Calculated properties

Q: What does non-SCC DFTB (tight binding) give for beta-silicon carbide?
A: The bulk modulus is 199 GPa.
When SiC (F-43m) is measured, the bulk modulus is 227 GPa (3C, Raman).